Computed values

[GGA-PBE] hexagonal YAu2 [P6/mmm, #191]: net moment = 0.00 μB per atom
[r²SCAN+rVV10] ZrTe2Cl5 [P-1]: net moment = 0.00 μB per atom
[r²SCAN] La2UO6 [Immm]: net moment = 0.00 μB per atom
[GGA-PBE] orthorhombic Pd3Sn2 [Pnma, #62]: net moment = 0.00 μB per atom
[GGA-PBE] trigonal GeSb4Te4 [P-3m1, #164]: net moment = 0.00 μB per atom
[r²SCAN] Zr2SnSb3 [P21/m]: net moment = 0.00 μB per atom
[r²SCAN] monoclinic FeOsCl8 [C2/c, #15]: net moment = 0.00 μB per atom
[r²SCAN+D3] FeOCl-type ZrNI: net moment = 0.00 μB per atom
[r²SCANh] rhombohedral Pb2ZnTeO6 [R-3, #148]: net moment = 0.00 μB per atom
[GGA-PBE] tetragonal LiTiPd2Sb2 [I-42d, #122]: net moment = 0.00 μB per atom
[r²SCAN] monoclinic Mn2V3O8 [C2/m, #12]: net moment = 0.00 μB per atom
[r²SCAN] tetragonal ZnBe2WN4 [P-42m, #111]: net moment = 0.00 μB per atom